DFT results

With r2SCAN on r2SCAN+rVV10 geometries, we obtain for the reaction Si-H + H2 → Si-H + H2 of one molecule with one Si-H bond in silicon-rich hydrogenated amorphous silicon nitride (SiN:H) with 13% H (modelled as Si52N56H16) (at one 1.46 Å bond picked as typical, with the attacked Si bonded to 1 H, 2 N and 1 Si, and the leaving H to 1 Si) (remark: barely checked against measurements; the glass is a bond-switching model; other bonds change too; probably about 0.2 eV too low, to judge by coupled cluster on molecules) a TS energy (relative to the isolated molecule and bare glass) of 2.78 eV and a reaction barrier measured from the molecule's most stable state beside the bond of 2.62 eV. Calculations on the reaction Si-O + NH3 → Si-NH2 + H-O of one molecule with one Si-O bond in amorphous Si30B8O72 (borosilicate glass, 4 B : 15 Si) (at one 1.62 Å bond picked for a low transition state, with the attacked Si bonded to 4 O, and the leaving O to 1 B and 1 Si at an angle of 126° to the bond) with PBE0-D3(BJ) on r2SCAN+rVV10 geometries (remark: barely checked against measurements; the glass is a bond-switching model; probably about 0.2 eV too low, to judge by coupled cluster on molecules; the highest of 2 saddles; a higher saddle may lie on the way) yield a TS energy (relative to the isolated molecule and bare glass) of 0.74 eV and a reaction barrier measured from the molecule's most stable state beside the bond of 0.92 eV. Calculations on the reaction Si-N + H2S → Si-SH + H-N of one molecule with one Si-N bond in Si2N2O (amorphous) (lowest found in a search over such bonds) with r2SCAN+rVV10 (remark: barely checked against measurements; a learned potential made the glass; probably about 0.2 eV too low, to judge by coupled cluster on molecules; the attacked bond doesn't fully break) yield a TS energy (relative to the isolated molecule and bare glass) of 1.17 eV. With r2SCAN on r2SCAN+rVV10 geometries, we obtain for the reaction Ge-Se + NH3 → Ge-NH2 + H-Se of one molecule with one Ge-Se bond in GeSe (amorphous) (mean over 3 typical bonds) (remark: barely checked against measurements; a learned potential made the glass; probably about 0.2 eV too low, to judge by coupled cluster on molecules; many such bonds gave no path; at some sites the attacked bond doesn't fully break; a higher saddle may lie on the way; at some sites a higher saddle may lie on the way) a TS energy (relative to the isolated molecule and bare glass) of 1.95 eV.